{"compound": "C₁₂H₂₄Br₈Fe₃N₂₄", "space_group": "P-3", "method": "r2SCAN+rVV10", "effective hole mass along the crystallographic c axis [mₑ]": 25}
{"compound": "O₁₂P₄Pu", "space_group": "P-1", "method": "r2SCAN meta-GGA", "effective mass of holes in a direction inclined at 6° to [1−10] [mₑ]": 5.2, "effective mass of holes in a direction inclined at 7° to [110] [mₑ]": 10}
{"compound": "FeO₆SbY", "space_group": "P312", "method": "r2SCAN+U", "valence-band hole effective mass within the ab plane [mₑ]": 2.8, "effective hole mass along the crystallographic c axis [mₑ]": 3.5}
{"compound": "FeO₁₄P₄V", "space_group": "P1", "method": "r2SCAN+U", "effective mass of holes in a direction inclined at 5° to [01−1] [mₑ]": 2.8, "hole effective mass at 15° from the a axis [mₑ]": 3.5}
{"compound": "F₂KO₂", "space_group": "C2/m", "method": "r2SCAN+rVV10", "hole effective mass m_h* at 4° from the (001) normal [mₑ]": 10, "hole effective mass along [010] [mₑ]": 17, "hole effective mass at 4° from the a axis [mₑ]": 34}
{"compound": "Ba6SnGe2", "space_group": "Immm", "method": "r2SCAN meta-GGA", "effective hole mass along the crystallographic c axis [mₑ]": 0.31, "hole effective mass along [010] [mₑ]": 0.75, "effective mass of holes in the a direction [mₑ]": 20}
{"compound": "Ca₂Li₃MoO₆", "space_group": "C2/m", "method": "r2SCAN+U", "effective mass of holes in a direction inclined at 3° to [101] [mₑ]": 23, "hole effective mass along [010] [mₑ]": 47}
{"compound": "CrMn₅O₁₂", "space_group": "C2/m", "method": "r2SCAN+U+rVV10", "hole effective mass along [010] [mₑ]": 1.7, "effective mass of holes in the a direction [mₑ]": 1.7}
{"compound": "F₈Lu₂Pb", "space_group": "C2/m", "method": "r2SCAN meta-GGA", "hole effective mass at 17° from the a axis [mₑ]": 4.1, "hole effective mass along [010] [mₑ]": 8.2, "hole effective mass m_h* at 17° from the (001) normal [mₑ]": 17}
{"compound": "C₁₃H₁₂N₄O", "space_group": "P-1", "method": "r2SCAN+rVV10", "hole effective mass at 4° from the a axis [mₑ]": 5.6, "hole mass m_h at 14° off the b-axis [mₑ]": 24, "hole effective mass m_h* at 12° from the (001) normal [mₑ]": 33}
{"compound": "CaIn₂Se₄", "space_group": "Cmcm", "method": "r2SCAN+rVV10", "effective mass of holes in the a direction [mₑ]": 0.89, "hole effective mass along [010] [mₑ]": 1.0, "effective hole mass along the crystallographic c axis [mₑ]": 1.3}
{"compound": "C₈H₃₆N₄O₁₆P₄", "space_group": "P-1", "method": "r2SCAN+rVV10", "hole effective mass along [010] [mₑ]": 2.7, "hole effective mass m_h* at 11° from the (100) normal [mₑ]": 15, "hole effective mass m_h* at 18° from the (001) normal [mₑ]": 33}
{"compound": "F₃ISn₂", "space_group": "Cmcm", "method": "r2SCAN meta-GGA", "effective mass of holes in the a direction [mₑ]": 0.55, "effective hole mass along the crystallographic c axis [mₑ]": 0.83, "hole effective mass along [010] [mₑ]": 1.4}
{"compound": "Ba₂BrN", "space_group": "R-3m", "method": "r2SCAN+rVV10", "valence-band hole effective mass within the ab plane [mₑ]": 1.7, "effective hole mass along the crystallographic c axis [mₑ]": 2.6}
{"compound": "ZnSbF5", "space_group": "P21/c", "method": "r2SCAN meta-GGA", "m_h at 14° to [001] [mₑ]": 1.6, "hole effective mass along [010] [mₑ]": 4.8, "hole effective mass m_h* at 14° from the (100) normal [mₑ]": 7.9}
{"compound": "AgCuGa2Te2Se2", "space_group": "C2", "method": "r2SCAN+rVV10", "hole effective mass at 8° from the a axis [mₑ]": 0.54, "hole effective mass along [010] [mₑ]": 0.60, "hole effective mass m_h* at 8° from the (001) normal [mₑ]": 1.0}
{"compound": "Ge₂N₂O", "space_group": "Cmc2₁", "method": "r2SCAN meta-GGA", "hole effective mass along [010] [mₑ]": 2.1, "effective hole mass along the crystallographic c axis [mₑ]": 4.3, "effective mass of holes in the a direction [mₑ]": 10}
{"compound": "C₁₈H₂₂Br₄Hg₂S₂", "space_group": "P-1", "method": "r2SCAN+rVV10", "hole mass m_h at 10° off the b-axis [mₑ]": 2.7, "effective mass of holes in a direction inclined at 16° to [101] [mₑ]": 5.2, "hole effective mass m_h* at 23° from the (001) normal [mₑ]": 22}
{"compound": "Mn₂O₃Ra", "space_group": "Immm", "method": "r2SCAN+U", "effective mass of holes in the a direction [mₑ]": 0.70, "hole effective mass along [010] [mₑ]": 3.9, "effective hole mass along the crystallographic c axis [mₑ]": 20}
{"compound": "CrF₂", "space_group": "P2₁/c", "method": "r2SCAN+U", "hole effective mass at 6° from the a axis [mₑ]": 3.6, "hole effective mass m_h* at 6° from the (001) normal [mₑ]": 10, "hole effective mass along [010] [mₑ]": 11}
{"compound": "K2Ti4O9", "space_group": "C2/m", "method": "r2SCAN meta-GGA", "effective hole mass along the crystallographic c axis [mₑ]": 8.0, "hole effective mass along [010] [mₑ]": 11}
{"compound": "AgFSSr", "space_group": "P4/nmm", "method": "r2SCAN meta-GGA", "valence-band hole effective mass within the ab plane [mₑ]": 0.83}
{"compound": "Co₂LiO₆Te", "space_group": "P1", "method": "r2SCAN+U", "effective mass of holes in a direction inclined at 13° to [110] [mₑ]": 4.9, "effective mass of holes in a direction inclined at 4° to [1−10] [mₑ]": 6.8, "hole effective mass m_h* at 12° from the (001) normal [mₑ]": 9.3}
{"compound": "C30H28N2O4S4", "space_group": "P-1", "method": "r2SCAN+rVV10", "effective mass of holes in a direction inclined at 16° to [110] [mₑ]": 11, "effective mass of holes in a direction inclined at 19° to [1−10] [mₑ]": 15}